Simulation summary

With rev-vdW-DF2, we obtain for ordered W$_{0.5}$Mo$_{0.5}$Se$_{0.25}$S$_{0.25}$Te$_{1.5}$ [Cm] an excess enthalpy over a mechanical mixture of Imm2 WMoSTe$_3$ and Imm2 WMoSeTe$_3$ of 0.187 meV atom⁻¹.